DFT results

We ran r2SCAN on MgLa2HfO6 [C2/m] and found that its atomic volume is 13 Å³/atom.

When Sr2Mg2Ag4AlIn3 [Cm] is calculated with r2SCAN, the atomic volume is 24 Å³/atom.

When Sr3Be3SbAs2H3 [R3] is calculated with HISS+SOC, the hole effective mass (harmonic mean over directions) is 0.569 m0, the GH is 49.05 GPa, the aggregate Young's modulus Y (VRH) is 115.7 GPa, the highest Γ-point phonon frequency of the simulation cell is 1507 cm^-1, the enthalpy of mixing ΔH_mix from the P3m1 end members SrBeAsH and SrBeSbH is 8.502 meV per atom and the ν (Hill average) is 0.179.

When SrCo2CuO4 [P4/mmm] is calculated with PBEsol+SOC, the net magnetic moment μ is 0.6 μB per atom.